| formula | space group | method | result |
|---|---|---|---|
| N2 P1 Sn1 Zr4 | #187 | SevenNet-0 (machine-learned potential) | VRH shear modulus G 55.24 GPa; Hill-averaged Young's modulus 147.8 GPa; c11 205.7 GPa; c12 105.0 GPa; c13 129.7 GPa; c33 237.1 GPa |
| Ag4 Se8 Sn3 | #166 | LDA | mean density of states in a window of roughly ±0.4 eV centred on E_F 0.320 states/eV per atom |